DFT results

Crystal; System; Method; Remark; Segregation energy relative to the slab center (negative = favorable) [eV per Ti]
unsupported 6-cation-layer Hf0.5Zr0.5O2 (001) slab cleaved from the antipolar Pbca phase; indexed on a 10.0 × 5.2 × 5.1 Å cell, Hf and Zr in alternate planes, bare, doped with 1 Ti for Hf per 53 Å² cell, dopants in the second cation layer; PBEsol on r²SCAN+rVV10 geometries; "the same calculation in r2SCAN+rVV10 missed its lab check; includes a lasting rearrangement of the host"; -0.209